{"compound": "monoclinic HgCoC4N4S4", "space_group": "C2, No. 5", "method": "mBEEF", "largest single-site spin moment (m_max) [μB]": 2.597}
{"compound": "Ti2TlC", "space_group": "P63/mmc", "system": "N substituting for C, 1 in 8", "method": "r2SCAN meta-GGA", "unit-cell edge length a [Å]": 3.160, "c [Å]": 14.08, "average distance from the dopant site to its 6 nearest neighbors [Å]": 2.116, "atomic volume change ΔΩ/Ω0 [%]": -0.545}
{"compound": "tetragonal Cs2PdF4", "space_group": "P4/mmm, No. 123", "system": "substitutional barium impurity at the cesium site, substituted fraction x = 1/8", "method": "vdW-DF2", "calculated energy gap between occupied and unoccupied states [eV]": 0.000}
{"compound": "pyrite PtN2", "system": "substitutional lutetium impurity at the platinum site, substituted fraction x = 1/8", "method": "BEEF-vdW", "remark": "doubtful: it includes the strain energy of another functional's geometry", "substitution energy [eV]": -2.4}
{"compound": "monoclinic SnPSe3", "space_group": "Pc, No. 7", "system": "substitutional germanium impurity at the phosphorus site (site 1 of 2), substituted fraction x = 1/8", "method": "r2SCAN meta-GGA", "remark": "doubtful: this method may have relaxed the cell to another structure than the given one", "substitution energy [eV]": 0.6}
{"compound": "orthorhombic YMoN3 (010) surface", "space_group": "Pmc21, No. 26", "system": "11.8 Å slab", "method": "HSE06 hybrid DFT", "calculated lowest direct band-gap energy E_dir [eV]": 2.401}
{"compound": "monoclinic Rb2Ag2ZrSe2Te2", "space_group": "C2, No. 5", "system": "substitutional potassium impurity at the rubidium site, substituted fraction x = 1/8", "method": "DFT (PBEsol)", "remark": "doubtful: it includes the strain energy of another functional's geometry", "substitution energy [eV]": 0.1}
{"compound": "tetragonal Hf4TiC5 (100) surface", "space_group": "I4/m, No. 87", "system": "7.2 Å slab", "method": "SG4", "WF [eV]": 3.5}
{"compound": "MgPb4S2Se3", "space_group": "Cm", "system": "In substituting for Pb (site 4 of 4), 1 in 12", "method": "HSE06 hybrid DFT", "calculated largest gap near EF [eV]": 0.702, "calculated energy gap between occupied and unoccupied states [eV]": 0.000}
{"compound": "triclinic ZnN6", "space_group": "P1, No. 1", "method": "HSE06 hybrid DFT", "unit-cell edge length a [Å]": 5.782, "unit-cell edge length b [Å]": 6.289, "c [Å]": 7.277}
{"compound": "trigonal La9In3C2", "space_group": "P-3m1, No. 164", "method": "vdW-DF2", "N(E) within ~0.4 eV of EF [states/eV per atom]": 0.917}
{"compound": "ScAuGa", "space_group": "P63/mmc", "system": "(11-20) surface, 4.4 Å film", "method": "DFT-LDA", "WF [eV]": 4.3}
{"compound": "TaNb2C2", "space_group": "R-3m", "system": "(11-20) surface, 9.4 Å film", "method": "r2SCAN+SOC", "WF [eV]": 3.4}
{"compound": "rutile GeO2", "system": "substitutional selenium impurity at the germanium site, substituted fraction x = 1/16", "method": "MS1", "remark": "doubtful: it includes the strain energy of another functional's geometry", "substitution energy [eV]": 4.7}
{"compound": "Ca4La2As3O2", "space_group": "I4/mmm", "method": "SevenNet-0 (machine-learned potential)", "lowest Γ-point phonon frequency excluding acoustic modes (imaginary reported as negative) [cm⁻¹]": 36.91}
{"compound": "rhombohedral AgCu8 (0001) surface", "space_group": "R-3, No. 148", "system": "6.3 Å slab", "method": "SOGGA", "N(E) within ~0.2 eV of EF [states/eV per atom]": 0.292}
{"compound": "CaZn2GaAl", "space_group": "Imm2", "method": "MACE-MPA-0 (machine-learned potential)", "incompressibility [GPa]": 54}
{"compound": "trigonal Na2TeF6", "space_group": "P312, No. 149", "method": "TASK", "calculated band gap [eV]": 5.0}
{"compound": "monoclinic Pt2GaSi", "space_group": "P21/m, No. 11", "system": "neutral silicon vacancy defect, 32-site supercell, all Δμ = 0 relative to the elemental phases", "method": "r2SCAN meta-GGA", "defect formation energy [eV]": 2.4}
{"compound": "tetragonal Ba3Fe2O5Te", "space_group": "P4/mmm, No. 123", "system": "neutral barium self-interstitial, 33-atom supercell", "method": "r2SCAN+rVV10", "remark": "not the ground state", "N(E) within ~0.4 eV of EF [states/eV per atom]": 0.178, "spin polarisation in the vicinity of the Fermi level [%]": -42.23, "net μ_spin per cell [μB]": 27.75, "largest single-site spin moment (m_max) [μB]": 3.850}
{"compound": "YSI", "system": "substitutional chlorine impurity at the sulfur site in a sheet, substituted fraction x = 1/12", "method": "DFT-LDA", "remark": "doubtful: it includes the strain energy of another functional's geometry", "substitution energy [eV]": 0.7}
{"compound": "tetragonal Ti2Ta2GeSi", "space_group": "P4mm, No. 99", "system": "neutral germanium vacancy defect, 24-site supercell, all Δμ = 0 relative to the elemental phases", "method": "OFR2", "remark": "doubtful: it includes the strain energy of another functional's geometry", "defect formation energy [eV]": 4.0}
{"compound": "rhombohedral SrSnF6", "space_group": "R-3, No. 148", "system": "neutral fluorine vacancy defect, 32-atom supercell", "method": "DD-RSH-CAM", "remark": "doubtful", "calculated largest gap near EF [eV]": 5.658}
{"compound": "rhombohedral CaZn (11-20) surface", "space_group": "R-3m, No. 166", "system": "8.7 Å slab", "method": "HSEsol", "calculated band gap [eV]": 0.0}